DFT results

S (elemental sulfur) (P3_221), biaxially strained by +0.75% in the (0001) plane; r2SCAN+D4; mean electron mass 0.68 m_e
K2NiF4-type Ba2RuO4 (I4/mmm); PBE; net moment 0.21 μB/atom